{"compound": "GaPd2Mg", "space_group": "P4/mmm", "system": "neutral hydrogen interstitial defect (H(i)), 32-atom supercell, referenced to the pure elements", "method": "r2SCAN", "defect formation enthalpy ΔH_f [eV]": 0.67}
{"compound": "Pd5Fe (0 1 0)", "space_group": "Cmmm", "system": "5.7 Å thin film", "method": "PBEsol", "theoretical VBM–CBM gap [eV]": 0.00}
{"compound": "AlNi5Se2", "system": "isolated sheet", "method": "r2SCAN", "vacuum work function [eV]": 4.91}
{"compound": "SnSr4P (1 0 1)", "space_group": "P4/mmm", "system": "4.4 Å thin film", "method": "r2SCAN", "vacuum work function [eV]": 2.19}
{"compound": "Bi2Pd3S2", "space_group": "C2/m", "system": "manganese atom occupying a palladium lattice site (Mn(Pd)) (site 2 of 3), 1/12 substitution", "method": "PBEsol", "near-Fermi-level density of states (DOS, window half-width ≈ 0.4 eV) [states/eV per atom]": 0.368, "spin polarization P close to the Fermi level [%]": -6.12, "cell spin magnetic moment [μB]": 2.636, "largest local spin magnetic moment μ_spin [μB]": 2.747}
{"compound": "Zr2Co2Al", "space_group": "P4/mbm", "method": "r2SCAN", "near-Fermi-level density of states (DOS, window half-width ≈ 0.2 eV) [states/eV per atom]": 0.924}
{"compound": "Pt12AuSb3", "space_group": "P4/mmm", "method": "r2SCAN", "lattice parameter a [angstrom]": 4.031, "unit cell dimension c [angstrom]": 16.22}
{"compound": "Mg3SSe2 (0 1 0)", "space_group": "Cc", "system": "12.4 Å thin film", "method": "PBEsol", "VBM depth below vacuum [eV]": 6.21}
{"compound": "Ir5WTi6", "space_group": "Cmmm", "system": "neutral vacant iridium site (Va(Ir)) (site 3 of 3), calculated in a cell of 36 atoms", "method": "r2SCAN", "near-Fermi-level density of states (DOS, window half-width ≈ 0.4 eV) [states/eV per atom]": 0.689}
{"compound": "AuIrTi (1 0 0)", "space_group": "C2/m", "system": "17.4 Å thin film", "method": "GAM", "remark": "doubtful: it includes the strain energy of another functional's geometry", "surface energy γ [J/m²]": 1.65}
{"compound": "Ti4AuIn3", "space_group": "P4/mmm", "method": "r²SCAN+SOC", "remark": "doubtful: it includes the strain energy of another functional's geometry", "formation enthalpy [eV/atom]": -0.31}
{"compound": "CuZn15Zr16", "space_group": "Fm-3m", "method": "HSE06", "near-Fermi-level density of states (DOS, window half-width ≈ 0.4 eV) [states/eV per atom]": 0.369}
{"compound": "CrNaF6", "space_group": "Fm-3m", "system": "calcium atom occupying a sodium lattice site (Ca(Na)), 1/4 substitution", "method": "v2-sregTM", "remark": "doubtful: the run may have ended in a false, metastable or unconverged electronic or spin state", "near-Fermi-level density of states (DOS, window half-width ≈ 0.4 eV) [states/eV per atom]": 0.409}
{"compound": "alpha-Ti", "space_group": "P63/mmc", "system": "Ir substituting for Ti, 1 in 36", "method": "PBEsol", "substitutional energy [eV]": -1.11}
{"compound": "Ga2IrBa", "space_group": "R-3m", "method": "OFR2", "near-Fermi-level density of states (DOS, window half-width ≈ 0.2 eV) [states/eV per atom]": 0.688, "mean Fermi speed [10⁵ m/s]": 5.069}
{"compound": "SnGe5Si8", "space_group": "Cm", "system": "neutral vacant germanium site (Va(Ge)) (next to 4 Si), calculated in a cell of 42 atoms", "method": "optB88-vdW", "theoretical E_LUMO − E_HOMO [eV]": 0.000}